First-principles data

amorphous InGaZnO₄ cooled from the melt at 3 K/ps, O atom (bonded to 1 In, 1 Ga and 1 Zn; 3.10 Å from the defect) at an O vacancy (charge +2; the missing O was bonded to 2 In, 1 Ga and 1 Zn; nearest metals Zn at 2.0 Å, In at 2.4 Å, Ga at 2.6 Å, In at 2.8 Å and Zn at 3.2 Å)
functional: r²SCAN
remark: not checked against measurements; a learned potential made the glass; without the cell's charged background, about 0.2 eV higher per unit of positive charge; with the core hole its sign may differ
initial-state O 1s core-level shift (CLS) from the mean O binding energy in the defect-free film: -0.02 eV
initial-state ΔBE(O 1s) vs. the same atom without the defect: 0.26 eV